Calculated properties

With GW (G₀W₀@r2SCAN), we obtain for La2STeH2 (P-3m1, no. 164) (+2% uniaxial strain along [1-100]) a calculated min. direct gap of 2.965 eV.
With PBEsol, we obtain for RhTa (Pm-3m, no. 221) (on the lattice of ScRh) (remark: doubtful: two programs disagree under PBEsol) a reflectance R at λ = 589 nm of 33.66 %, a RI at 589 nm of 1.940 and an extinction coefficient at 193 nm of 2.650.
Calculations on W2Ca6N6O (R-3, no. 148) (at 3 GPa) with PBEsol yield a strong-absorption onset (α = 10 μm⁻¹) of 1.607 eV, a reflectance R at λ = 589 nm of 26.58 %, a RI at 589 nm of 2.771, an extinction coefficient at 589 nm of 0.936, a RI at 193 nm of 1.824 and an extinction coefficient at 193 nm of 1.386.
With r2SCAN+rVV10, we obtain for Re2VWTe8 (Imm2, no. 44) a ρ of 8.781 g/cm³, a nearest-neighbor distance averaged over all atoms of 2.693 Å, a cell parameter a of 3.625 Å, a unit-cell edge length b of 27.10 Å, a c of 6.269 Å and a mean V-site bond distance (CN = 6) of 2.697 Å.
With WC, we obtain for CoAl5 (P-3m1) a mean density of states in a window of roughly ±0.2 eV centred on EF of 0.473 states/eV per atom, a spin polarization around the Fermi energy of -12.98 % and a largest atomic spin magnetic moment of 0.502 μB.
With HSE06, we obtain for Al2NiB2 (P4/mbm, no. 127) (remark: doubtful) an elastic constant C33 of 382.9 GPa.
With PBEsol, we obtain for ScYCO (R-3m, no. 166) (remark: doubtful: the gap is so narrow that the bands may be inverted) a conduction-band effective mass of 0.29 m0.
With PET-MAD-S 1.6 (machine-learned potential), we obtain for Hg4SnSeTe4 (I4/mmm, no. 139) (remark: without LO-TO splitting) a highest phonon wavenumber at q = 0 (without LO–TO splitting) of 114 1/cm.